First-principles data

Crystal & Space group & Method & Remark & Energy of mixing ΔE$_{mix}$ (reference states: Hf$_2$ZrNbO$_8$ and Ti$_2$ZrNbO$_8$, both in space group C222) [meV per atom] \\
\hline
NbZrTiHfO$_8$ & P2 & r2SCAN meta-GGA & doubtful: it includes the strain energy of another functional's geometry & -4.218 \\